DFT results

At the ωB97X-D3(BJ) level, the transition state of the gas-phase reaction HfCpCl3 + SiF(OH)(OSiH3)2 → Hf(OSiF(OSiH3)2)Cl3 + CpH (singlet path; second reactant: a molecular model of a silanol beside a fluoride; surface modeled: silica) (remark: another of the model's groups binds in the highest saddle, which may lie too low) shows a length of the breaking Hf–C bond of 2.50 Å, a breaking-bond Hf-C MBO of 0.81, a length of the breaking H–O bond of 1.23 Å, a breaking-bond H-O MBO of 0.37, a d(Hf–O) of the forming bond of 2.09 Å and a Mayer bond order of the forming Hf-O bond of 0.63.

According to ωB97X-D3(BJ), gaseous HfMe (name: methylhafnium) has a d(Hf–C) of 2.167 Å.

At the ωB97X-D3(BJ) level, gaseous HfMe2⁻ (doublet, anion of: dimethylhafnium) shows a r(Hf-C) (center to ligand) of 2.241 Å and a C–Hf–C angle of 133 °.

According to ωB97X-D3(BJ), the reactant complex of the gas-phase reaction Hf(CH3)2Cp2 + SiF(OH)(OSiH3)2 → Hf(OSiF(OSiH3)2)(CH3)2Cp + CpH (singlet; second reactant: a molecular model of a silanol beside a fluoride; surface modeled: silica) has a Hf-C internuclear distance for the bond broken in going from reactants to products of 2.49 Å, a Mayer bond index of the Hf-C bond that the reaction cleaves of 1.78, a H-O internuclear distance for the bond broken in going from reactants to products of 0.97 Å, a Mayer bond index of the H-O bond that the reaction cleaves of 0.88, a d(Hf–O) for the bond formed by the reaction of 4.03 Å and a hafnium-oxygen bond order from Mayer analysis for the bond that the reaction forms of 0.00.

According to ωB97X-D3(BJ), the gas-phase reaction HfCpCl3 + cyclo[OSiH2OSiH2] → Hf(OSiH2OSiH2(cyclo[CHCHCHCHCH]))Cl3 (second reactant: a molecular model of a siloxane ring of two Si; surface modeled: silica) has a length of the first reactant's hafnium–carbon bond undergoing reaction of 2.47 Å, a first-reactant Mayer bond order for the Hf–C bond that undergoes reaction of 1.82, a net charge on the Hf atom in reactant 1 by Hirshfeld partitioning of 0.56 e, a R_Si–O (reacting bond in reactant 2) of 1.68 Å, a Mayer bond order of the second reactant's reacting silicon–oxygen bond of 1.06 and a net atomic charge of the reacting Si in reactant 2 by Hirshfeld partitioning of 0.5 e.

According to ωB97X-D3(BJ), gaseous HfEtCl (name: chloro(ethyl)hafnium) has a r(Hf-C) (center to ligand) of 2.110 Å, a d(Hf–Cl) of 2.332 Å and an angle between the Hf–C and Hf–Cl bonds of 138 °.

At the ωB97X-D3(BJ) level, gaseous HfMeCl⁺ (doublet, cation of: chloro(methyl)hafnium) shows a d(Hf–C) of 2.117 Å, a d(Hf–Cl) of 2.243 Å and an angle between the Hf–C and Hf–Cl bonds of 104 °.

At the ωB97X-D3(BJ) level, the transition state of the gas-phase reaction Hf(CH3)2Cp2 + SiCl(OSiH3)3 → Hf(CH3)Cp2Cl + Si(CH3)(OSiH3)3 (singlet path; second reactant: a molecular model of a chloride; surface modeled: silica) shows a length of the breaking Hf–C bond of 2.44 Å, a breaking-bond Hf-C MBO of 0.65, a length of the breaking Si–Cl bond of 2.21 Å, a breaking-bond Si-Cl MBO of 0.87, a d(Hf–Cl) of the forming bond of 4.13 Å and a Mayer bond order of the forming Hf-Cl bond of 0.08.